crystal; functional; remark; result
interface of Al₀.₆₂₅In₀.₃₇₅P with Al₀.₄₃₇₅In₀.₅₆₂₅P on a (001) GaAs substrate; HSE06 + spin-orbit coupling; -; "ΔE_c (second layer relative to the first layer) 0.170 eV; ΔE_v (first layer relative to the second layer) -0.108 eV; calculated bandgap of the first layer 2.14 eV; calculated bandgap of the second layer 2.20 eV"
Pd(111) [Fm3̄m] deposited on MoS₂(0001) [R3m]; r2SCAN+rVV10; this method failed a lab check: work of separation; ideal work of separation 1.39 J m⁻²
InZr on top of a-Al₂O₃; DFT (r2SCAN); "a learned potential made the glass; this method failed a lab check: effective work function on HfO₂"; effective metal work function 3.73 eV
HgI₂(001) [P4₂/nmc] deposited on GaAs(110) [F4̄3m]; r2SCAN+rVV10; -; "ideal work of separation 0.182 J m⁻²; minimum atom–atom distance between film and substrate 3.62 Å; potential step due to the interface dipole -0.0587 eV"
YF₃(101) [Pnma] deposited on CdCl₂(0001) [R3̄m]; r2SCAN+rVV10; -; "ideal work of separation 0.249 J m⁻²; minimum atom–atom distance between film and substrate 2.89 Å; potential step due to the interface dipole 0.297 eV"
Cu(111)–single-layer SnS₂ interface; r2SCAN+rVV10; the sheet didn't stay whole; "unrelaxed work of separation W_sep 1.76 J m⁻²; vertical separation d_z at the interface 1.96 Å; contact work function 4.94 eV; vacuum level (VL) shift due to the added sheet 0.169 eV"
CuZn(110) in contact with MgO(001); r2SCAN+rVV10; this method failed a lab check: a work of adhesion's change between two substrates; "ideal work of separation 0.620 J m⁻²; adhesion energy W_ad (capped at twice the metal's surface energy) 0.622 J m⁻²; angle of contact 128 deg"
BN(0001) [P6₃/mmc]/Sc₂Si₂O₇(110) [C2/m] junction; r2SCAN+rVV10 with HSE06 band edges; -; "ΔE_v (film relative to the substrate) 1.74 eV; ΔE_c (film relative to the substrate) 0.868 eV"
F-43m SiGe(110) on Fddd Ag2SO4(011); r2SCAN+rVV10; -; "ideal work of separation 1.46 J m⁻²; minimum atom–atom distance between film and substrate 1.75 Å; potential step due to the interface dipole 1.09 eV"
BeSe(110) [F4̄3m] with an Ir₃Ge₇(110) [Im3̄m] overlayer; r2SCAN+rVV10 with HSE06 band edges; this method failed a lab check: a barrier's change between two metals on one substrate; "n-type Schottky barrier 1.77 eV; p-type Schottky barrier 1.57 eV"
InGaO₃(0001) [P6₃/mmc] with a MoO₂(101) [P4₂/mnm] overlayer; r2SCAN+rVV10 with HSE06 band edges; this method failed a lab check: a barrier's change between two metals on one substrate; "n-type Schottky barrier -0.470 eV; p-type Schottky barrier 3.77 eV"
GaSe(0001) [P6₃/mmc]/SrTiO₃(100) [Pm3̄m] junction; r2SCAN+rVV10 with HSE06 band edges; -; "ΔE_v (film relative to the substrate) 1.53 eV; ΔE_c (film relative to the substrate) -0.00902 eV"
Nb(100) [Im3̄m] deposited on Xe(100) [Fm3̄m]; r2SCAN+rVV10; -; "minimum atom–atom distance between film and substrate 3.53 Å; potential step due to the interface dipole 1.18 eV"
ZnSnP₂(110) [I4̄2d]/SrF₂(110) [Fm3̄m] junction; r2SCAN+rVV10 with HSE06 band edges; -; "ΔE_v (film relative to the substrate) 5.14 eV; ΔE_c (film relative to the substrate) -2.21 eV"
TiN(001) on Al2O3(0001) (corundum structure); r2SCAN+rVV10; this method failed a lab check: a work of adhesion's change between two substrates; "ideal work of separation 1.10 J m⁻²; adhesion energy W_ad (capped at twice the metal's surface energy) 1.10 J m⁻²; angle of contact 112 deg"
Pt(110) [Fm3̄m] deposited on NdRhO₃(100) [Pnma]; r2SCAN+rVV10; -; "minimum atom–atom distance between film and substrate 1.97 Å; potential step due to the interface dipole 0.921 eV"